First-principles data

Sn2ZnO3 (Cmm2), at 9 GPa / r2SCAN+D3(BJ) / longest Sn bond length in the first coordination shell 2.161 Å / volume change -16.47 %
HfSnS₄ (Imma), (010) plane strained biaxially by -0.75% / DFT-PBE / longest Sn bond length in the first coordination shell 2.645 Å / strain along the (010) plane normal 0.397 %
Ga8SnGeO16 (P-1), -1% biaxial strain in the (010) plane / DFT (r2SCAN) / longest Sn bond length in the first coordination shell 2.077 Å / strain along the (010) plane normal 1.167 %
Sn₂SiGeO₈ (Pmmm), (001) plane strained biaxially by +0.5% / DFT-PBEsol / longest Sn bond length in the first coordination shell 2.065 Å / strain along the (001) plane normal -0.184 %